Calculated properties

Crystal; Theory; Remark; ΔHr(T = 298 K) [kJ mol⁻¹]
Ti(CH3)Cl3 + BCl3 → TiCl4 + BCl2CH3 (gas-phase ligand exchange); PBE0-D3(BJ)//ωB97X-D3(BJ); not checked against measurements; -96.4